Calculated properties

At the HSE06 level, MgTaRu₂ (P4/mmm) shows a density of states N(E) averaged over approximately EF ± 0.2 eV of 0.377 states/eV per atom, an average Fermi velocity of 6.443 10⁵ m/s, a Hill shear modulus of 98.58 GPa, a modulus of elasticity (Hill average) of 251.2 GPa, an elastic constant C11 of 399.4 GPa and an elastic constant C12 of 130.8 GPa.
According to OFR2, RuSn2 (P4/mmm) has a density of states N(E) averaged over approximately EF ± 0.2 eV of 0.498 states/eV per atom and an average Fermi velocity of 2.829 10⁵ m/s.
At the OFR2 level, WIr3Ni4 (I4/mmm) (on the lattice of WCo3Ni4) shows a density of states N(E) averaged over approximately EF ± 0.2 eV of 0.847 states/eV per atom.
According to TPSS, SrIr₂B₂ (Fddd) (under biaxial strain of +4.5% in the (001) plane) has a density of states N(E) averaged over approximately EF ± 0.2 eV of 0.253 states/eV per atom.
At the WC level, Fe2InSi (P4/mmm) (on the lattice of Fe2AlSi) shows a density of states N(E) averaged over approximately EF ± 0.2 eV of 0.826 states/eV per atom, an average Fermi velocity of 2.449 10⁵ m/s, a DOS spin polarization near EF of -39.53 % and a largest local spin magnetic moment μ_spin of 0.202 Bohr magnetons.
According to v2-sregTM, Nb₂NiBi (P2₁/m) has a density of states N(E) averaged over approximately EF ± 0.2 eV of 0.842 states/eV per atom.
According to r2SCAN, Hf2TlC (P63/mmc) (-1.5% uniaxial strain along [0001]) has a density of states N(E) averaged over approximately EF ± 0.2 eV of 0.235 states/eV per atom, an energy relative to the unstrained structure of 3.236 meV per atom and a stress along the uniaxial loading direction (positive for tension) of -3.730 GPa.
According to r2SCAN, PtNi₆Au (P4/mmm) (-2.25% (001) biaxial strain, out-of-plane dimension fixed) has a density of states N(E) averaged over approximately EF ± 0.2 eV of 1.244 states/eV per atom, a DOS spin polarization near EF of -76.06 % and a largest local spin magnetic moment μ_spin of 0.772 Bohr magnetons.
According to rMS-RPBEl, SrMg2Au2Pb2 (R-3m) has a density of states N(E) averaged over approximately EF ± 0.2 eV of 0.297 states/eV per atom.
At the PBEsol level, Mn3Fe3Co2Ni2 (P4mm) (-1.5% biaxial strain in the (001) plane) (remark: doubtful) shows a density of states N(E) averaged over approximately EF ± 0.2 eV of 1.370 states/eV per atom, a DOS spin polarization near EF of 15.21 %, a largest local spin magnetic moment μ_spin of 2.186 Bohr magnetons, an energy relative to the unstrained structure of 3.828 meV per atom and an average in-plane stress (tensile positive) of -4.554 GPa.
At the r2SCAN level, HfFeAl5 (P4/mmm) (at 2.5 GPa) shows a density of states N(E) averaged over approximately EF ± 0.2 eV of 0.358 states/eV per atom.
At the r2SCAN level, Ni₂Cu₂In₅Bi (P3m1) (lattice fixed to that of Ni₂Ag₂In₅Bi) shows a density of states N(E) averaged over approximately EF ± 0.2 eV of 0.458 states/eV per atom.
At the optB88-vdW level, V2RhPd (P4/mmm) shows a density of states N(E) averaged over approximately EF ± 0.2 eV of 1.018 states/eV per atom and an average Fermi velocity of 3.588 10⁵ m/s.
According to HSE06, ScGe₂ (scandium digermanide) (Cmcm) (under biaxial strain of -2.4% in the (001) plane) has a density of states N(E) averaged over approximately EF ± 0.2 eV of 0.288 states/eV per atom, an energy relative to the unstrained structure of 12.19 meV per atom and an average in-plane stress (tensile positive) of -4.727 GPa.
At the r2SCAN level, Tl₂AgSb (Amm2) (at 0.5 gigapascals) shows a density of states N(E) averaged over approximately EF ± 0.2 eV of 0.306 states/eV per atom and an average Fermi velocity of 8.118 10⁵ m/s.
At the HSE06 level, Ir₂Ni (P3̄m1) shows a density of states N(E) averaged over approximately EF ± 0.2 eV of 0.714 states/eV per atom and an average Fermi velocity of 6.291 10⁵ m/s.